crystal, symmetry, system, method, remark, result, expt.
ZrPd₂Si₂, "I4/mmm, No. 139", -, PBEsol, without LO-TO splitting, highest Γ-point phonon frequency 531 1/cm, -
half-Heusler ErPtBi, -, in the unit cell of ErPtSb, HSE12, "doubtful: the run may have ended in a false, metastable or unconverged electronic or spin state", calculated VBM–CBM gap 0.00 eV, -
MgCd2Ge3As6, C2, -, HSE06, -, mean atomic volume 25.1 Å³ per atom, -
BaZn₂AlGe, "Imm2, No. 44", -, HSE06, -, density of electronic states g(E) within roughly 0.2 eV on either side of the Fermi level 0.223 states/eV per atom, -
Mn₃Si, "Pm-3n, No. 223", -, MS-PBEl, -, magnetization M 0.54 Bohr magnetons per atom, -
BeTe, R-3m, -, HSE06+D3(BJ), -, calculated smallest direct gap 3.511 eV, BeTe (F-43m): smallest direct gap = 4.2 eV
Ta₂WNb₂C₅, "P3m1, No. 156", -, PBEsol, -, incompressibility 317 GPa, -
Cu₂HgGeTe₂SSe, "Cm, No. 8", uniaxial [001] strain of +2.4%, MS-PBEl, -, density of electronic states g(E) within roughly 0.2 eV on either side of the Fermi level 0.082 states/eV per atom; strain-induced change in total energy 2.775 meV/atom; uniaxial tensile stress (negative in compression) 1.675 GPa, -
Pb₂VO₄, "I4/mmm, No. 139", in the unit cell of Ba₂VO₄, rMS-RPBEl, -, magnetization M 0.14 Bohr magnetons per atom, -
Ba₃MgAg₂, "P4/mmm, No. 123", -, r²SCAN+SOC, -, mean atomic volume 36.5 Å³ per atom, -
NiAuAgIn₂, "P3m1, No. 156", -, HSE06, without LO-TO splitting, highest Γ-point phonon frequency 204 1/cm, -
Sr2NiCuSb2, P-6m2, "+2.4% biaxial strain in the (0001) plane, other dimensions held", MACE-MPA-0 (machine-learned potential), -, strain-induced change in total energy 12.99 meV/atom; mean in-plane stress σ∥ (positive = tensile) 3.209 GPa, -
Mg3Hf2TiIr3Ga3, Imm2, +3.6% biaxial strain in the (001) plane, HSE06, -, calculated VBM–CBM gap 1.41 eV, -
hexagonal-diamond Ge, "P6₃/mmc, No. 194", "biaxial ε∥ = -1.2%, (11-20) plane", vdW-DF3-opt2, -, strain-induced change in total energy 3.051 meV/atom; mean in-plane stress σ∥ (positive = tensile) -1.814 GPa, -
Zn₃Ag₃Al₂, "P-62m, No. 189", -, r2SCAN, -, ΔEf 0.07 eV per atom, -
YLuZr, "P3m1, No. 156", -, PBEsol, -, Debye temperature from elastic constants 218.5 K, -
WSSe, "Cm, No. 8", -, r²SCAN+D3(BJ), -, highest phonon frequency at q = 0 for the cell used in the calculation 418.5 1/cm, -
ZrAuIn, "P-6m2, No. 187", -, PBEsol, -, single-crystal elastic constant C44 51.30 GPa; VRH Poisson's ratio 0.301; polycrystalline longitudinal elastic wave velocity vl 4.260 km s⁻¹; polycrystalline transverse sound velocity 2.273 km s⁻¹; Debye temperature from elastic constants 279.5 K, -
BeCd₃S₂Se₂, "R3m, No. 160", -, PET-MAD-S 1.6 (machine-learned potential), -, lowest optical phonon frequency at Γ (imaginary shown as negative) -209.3 1/cm, -
Mg₃Sc₄Hf, "P4/mmm, No. 123", -, HSE06, doubtful: it includes the strain energy of another functional's geometry, ΔEf -0.03 eV per atom, -
NaAuF₂, "R-3m, No. 166", -, AM05, -, mean atomic volume 15.3 Å³ per atom, -
BaSi₆N₈O, "Imm2, No. 44", "biaxial ε∥ = -3.6%, (001) plane", PBEsol, -, static dielectric constant 12.4, -
Sc₂AsSe, "P4/mmm, No. 123", -, MACE-MPA-0 (machine-learned potential), -, ΔEf -1.54 eV per atom, -
KBeSb, "P6₃/mmc, No. 194", -, revPBE0, -, calculated smallest direct gap 2.609 eV, -